{"formula": "zinc blende SiGe", "xc": "WC", "formation energy [eV/atom]": 0.03}
{"formula": "ScBi2FeO6", "sg": "R3", "xc": "r2SCAN", "remark": "not the ground state", "largest spin moment on one atom [μB]": 3.856}